Simulation summary

* Ru(0001), with a quarter layer of O in hcp hollows (2×2), surface Ru atom (bonded to 9 Ru, and to C of the adsorbate; 1.2 Å below the adsorbate-free surface's top heavy atom) beside intact adsorbed hexafluorobutadiene, coverage 0.99 per nm²: PBEsol ΔSCF on r2SCAN+rVV10 geometries (remark: its lab check passed, but had no case like this; at best metastable, as a reacted form is lower; a bond of the surface opens) core-level Ru 3d5/2 binding energy (from the Fermi level, calibrated to one measured line) 279.62 eV, core-level Ru 3d5/2 binding-energy shift (relative to the substrate's own line) -0.38 eV
* the reaction Ni(dmap)2* + H* → Ni(dmap)* + Hdmap* on Ni/Si-terminated NiSi(111), Hdmap: 1-dimethylamino-2-propanol, dmap: 1-dimethylamino-2-propoxide: harmonic transition-state theory on RPBE//rev-vdW-DF2 (remark: the saddle is only one stage's, and another may be higher; DFT didn't follow the whole path) log10 of the forward rate constant in s⁻¹ (200 °C, per site at unit coverages) 3.3, log10 of the forward rate constant in s⁻¹ (300 °C, per site at unit coverages) 5.0, log10 of the forward rate constant in s⁻¹ (400 °C, per site at unit coverages) 6.3, log10 of the backward rate constant in s⁻¹ (300 °C, per site at unit coverages) -13.3
* SiCl₃N(CH₃)₂ surface species on an MoSi₂(112) slab (tetragonal, Si-terminated): optB88-vdW//rev-vdW-DF2 (remark: the same calculation in rev-vdW-DF2 missed its lab check on binding energies) harmonic free energy of adsorption at 10 Pa (200 °C) 0.41 eV, harmonic free energy of adsorption at 10 Pa (300 °C) 0.70 eV, harmonic free energy of adsorption at 10 Pa (400 °C) 0.98 eV
* beta-Si₃N₄, nitrogen–silicon divacancy, 3-fold Si-coordinated N site, mean distance 1.73 Å, total magnetic moment 3 μB for q = +2 and 2 μB for q = +1: DFT-HSE06 (remark: the same atoms are lower as another defect; the spin is unsure) transition level above valence band (+2/+1) 0.38 eV, transition level below conduction band (+2/+1) 5.39 eV
* loss of one ligand from Al(N(CH₃)₂)3* to form Al(N(CH₃)₂)2* and N(CH₃)₂* on aluminum/cobalt-terminated CoAl(110): r2SCAN+rVV10//rev-vdW-DF2 (remark: the same calculation in rev-vdW-DF2 missed its lab check; the program warned about an electronic state; the barrier may be far too high, as the path may not begin at the reactant's lowest pose; the slab's lower magnetic state isn't used) activation barrier from the adsorbed reactant 0.21 eV, energy of the transition state relative to the gas-phase reactant -2.44 eV
* gas-phase reaction InMe2(iBu) → InHMe2 + Me2C=CH2: ωB97M(2)//PBE0-D3(BJ) (remark: not checked against measurements) activation enthalpy at 298 K (one step) 132.6 kJ/mol
* the gas-phase reaction SiCl3(NMe2) → SiCl2(NMe2) + Cl: ωB97M(2)//PBE0-D3(BJ) bond dissociation enthalpy at 298 K 464.5 kJ/mol
* amorphous-phase InGaZnO₄, O atom (neighbours Zn at 1.97 Å (which has 4 O), Zn at 2.05 Å (4 O), Zn at 2.06 Å (5 O), In at 2.09 Å (5 O)), quenched structure 1, no defects, broadening of 1 eV, energy axis shifted so the ZnO peak matches experiment: r2SCAN with a full core hole (remark: not checked against measurements; a learned potential made the glass) peak cross-section of the O K-edge absorption (1st of 3 peaks) 1.26 Mb, peak cross-section of the O K-edge absorption (2nd of 3 peaks) 0.89 Mb, peak cross-section of the O K-edge absorption (3rd of 3 peaks) 0.45 Mb